First-principles data

Crystal  System  Theory  Remark  Energy difference from the wurtzite phase, E − E$_{wurtzite}$ [meV per formula unit]
Ti-substituted Al$_{0.67}$Sc$_{0.33}$N in the zinc blende structure, 12.5% of cation sites, charge-balanced by empty cation sites (4.17% of cation sites)  stress-free, one quasi-random Al24Sc16Ti6N48 cell  HSE06 on r2SCAN+rVV10 geometries  not checked against measurements  151.0
rock salt Al0.83Sc0.17N with Lu on 4.17% of the cation sites  stress-free, one quasi-random Al38Sc8Lu2N48 cell  HSE06 on r2SCAN+rVV10 geometries  the same calculation in r2SCAN+rVV10 missed its lab check  226.7
layered hexagonal (held flat) AlN with Zn on 8.33% of the cation sites and Hf on 8.33% of the cation sites  stress-free, one quasi-random Al40Zn4Hf4N48 cell  DFT (LDA)  not checked against measurements  151.5
halite-type AlN with erbium replacing 50% of the host cations  stress-free, one quasi-random Al24Er24N48 cell  DFT-PBEsol  the same calculation in r2SCAN+rVV10 missed its lab check  146.1
layered hexagonal GaN (layers constrained to be planar) with 25% of all cations replaced by Sc, exclusively in alternate basal planes  stress-free, Ga36Sc12N48 cell  DFT (LDA)  not checked against measurements  269.9
halite-type ZnO with magnesium replacing 50% of the host cations  stress-free, one quasi-random Zn24Mg24O48 cell  HSE06 on r2SCAN+rVV10 geometries  the same calculation in r2SCAN+rVV10 missed its lab check  40.6
rock salt AlN with Ga on 50% of the cation sites  stress-free, one quasi-random Al24Ga24N48 cell  DFT (LDA)  the same calculation in r2SCAN+rVV10 missed its lab check  580.7
B3-type GaN with cation-site occupancies of 8.33% Ca and 8.33% Ti  stress-free, one quasi-random Ga40Ca4Ti4N48 cell  DFT (LDA)  not checked against measurements  10.7
halite-type AlN with scandium replacing 50% of the host cations  stress-free, one quasi-random Al24Sc24N48 cell  DFT-PBEsol  the same calculation in r2SCAN+rVV10 missed its lab check  -145.4
AlN in the NaCl (B1) structure containing 12.5% calcium and 12.5% silicon on the metal sites  stress-free, one quasi-random Al36Ca6Si6N48 cell  DFT (LDA)  the same calculation in r2SCAN+rVV10 missed its lab check  289.9
halite-type AlN with yttrium replacing 41.7% of the host cations  stress-free, one quasi-random Al28Y20N48 cell  r2SCAN+rVV10  this method missed its lab check  221.1
B3-type AlN with cation-site occupancies of 16.7% Ca and 16.7% Zr  stress-free, one quasi-random Al32Ca8Zr8N48 cell  DFT (r2SCAN)  not checked against measurements  74.7
zinc blende GaN with As on 8.33% of the anion sites  stress-free, Ga48N44As4 cell  DFT-PBEsol  not checked against measurements  7.8
h-BN-like Al$_{0.75}$Sc$_{0.25}$N with 4.17% Y substitution on the cation sublattice, layers constrained to be planar  stress-free, one quasi-random Al34Sc12Y2N48 cell  DFT-PBEsol  not checked against measurements  89.7
halite-type Al$_{0.75}$Sc$_{0.25}$N with indium replacing 16.7% of the host cations  stress-free, one quasi-random Al28Sc12In8N48 cell  DFT (LDA)  the same calculation in r2SCAN+rVV10 missed its lab check  159.9
B3-type AlN with cation-site occupancies of 25% Ca and 12.5% Ta  stress-free, one quasi-random Al30Ca12Ta6N48 cell  DFT-PBEsol  not checked against measurements  53.8
B3-type AlN with cation-site occupancies of 16.7% Mg and 16.7% Si  stress-free, one quasi-random Al32Mg8Si8N48 cell  HSE06 on r2SCAN+rVV10 geometries  not checked against measurements  28.5
layered hexagonal (held flat) AlN with Be on 4.17% of the cation sites and Hf on 4.17% of the cation sites  stress-free, one quasi-random Al44Be2Hf2N48 cell  DFT (r2SCAN)  not checked against measurements  209.5
zinc blende GaN doped with 25% In on the cation sites  stress-free, one quasi-random Ga36In12N48 cell  DFT (LDA)  not checked against measurements  15.0
zinc blende ZnO doped with 50% Mg on the cation sites  stress-free, one quasi-random Zn24Mg24O48 cell  HSE06 on r2SCAN+rVV10 geometries  not checked against measurements  41.2
rock salt AlN with Mg on 2.08% of the cation sites and O on 2.08% of the anion sites  stress-free, one quasi-random Al47MgN47O cell  HSE06 on r2SCAN+rVV10 geometries  the same calculation in r2SCAN+rVV10 missed its lab check  280.1
h-BN-like Ga$_{0.75}$Sc$_{0.25}$N with 33.3% Al substitution on the cation sublattice, layers constrained to be planar  stress-free, one quasi-random Ga20Al16Sc12N48 cell  DFT (r2SCAN)  not checked against measurements  220.4
AlN in the NaCl (B1) structure containing 4.17% magnesium and 4.17% tin on the metal sites  stress-free, one quasi-random Al44Mg2Sn2N48 cell  HSE06 on r2SCAN+rVV10 geometries  the same calculation in r2SCAN+rVV10 missed its lab check  313.1
layered hexagonal (held flat) Al0.75Sc0.25N with La on 12.5% of the cation sites  stress-free, one quasi-random Al30Sc12La6N48 cell  DFT (r2SCAN)  not checked against measurements  170.6
rock salt Al0.67Sc0.33N with B on 2.08% of the cation sites  stress-free, one quasi-random Al31Sc16BN48 cell  DFT (LDA)  the same calculation in r2SCAN+rVV10 missed its lab check  17.0
layered hexagonal (held flat) AlN with Ca on 12.5% of the cation sites and Ge on 12.5% of the cation sites  stress-free, one quasi-random Al36Ca6Ge6N48 cell  DFT (r2SCAN)  not checked against measurements  281.3
zinc blende GaN  stress-free  HSE06 on r2SCAN+rVV10 geometries  not checked against measurements  18.9
halite-type AlN with scandium replacing 41.7% of the host cations  stress-free, one quasi-random Al28Sc20N48 cell  HSE06 on r2SCAN+rVV10 geometries  the same calculation in r2SCAN+rVV10 missed its lab check  92.0
h-BN-like Ga$_{0.75}$Sc$_{0.25}$N with 8.33% In substitution on the cation sublattice, layers constrained to be planar  stress-free, one quasi-random Ga32Sc12In4N48 cell  DFT (r2SCAN)  not checked against measurements  270.0
zinc blende GaN doped with 41.7% Sc on the cation sites  stress-free, one quasi-random Ga28Sc20N48 cell  HSE06 on r2SCAN+rVV10 geometries  not checked against measurements  50.9
B3-type AlN with cation-site occupancies of 16.7% Mg and 16.7% Ti  stress-free, one quasi-random Al32Mg8Ti8N48 cell  DFT (r2SCAN)  not checked against measurements  48.0
layered hexagonal (held flat) Al0.67Sc0.33N with Hf on 18.8% of the cation sites and compensating vacancies on 6.25% of the cation sites  stress-free, one quasi-random Al20Sc16Hf9N48 cell  DFT (r2SCAN)  not checked against measurements  18.1